crystal, space group, theory, free f ion's effective moment at 300 K [μB]
Sm₅MgBi₃, P6₃/mcm, the free ion's multiplets, 1.6
LiPrPtSn, F4̄3m, the free ion's multiplets, 3.6
CaEu₂H₆, P6̄2m, the free ion's multiplets, 7.9
Ba₂EuBiO₆, R3̄, the free ion's multiplets, 3.1
NaEuHf₂O₆, Cmmm, the free ion's multiplets, 3.1
La₁₃Sm₃Mg₄Cu₄, R3m, the free ion's multiplets, 1.6
CePt₅Al₂, I4/mmm, the free ion's multiplets, 2.6
europium orthotantalate, I4₁/a, the free ion's multiplets, 3.1
EuSb₂O₄Br, P4/mmm, the free ion's multiplets, 3.1
BaEu2ZnO5, Immm, the free ion's multiplets, 3.1
CaEuNH, R-3m, the free ion's multiplets, 7.9
Ba₂PbCeO₆, I4/m, the free ion's multiplets, 0.00